RPBE gives Hf2TiVN4 [Cmmm] a net magnetic moment of 0.13 μB/atom.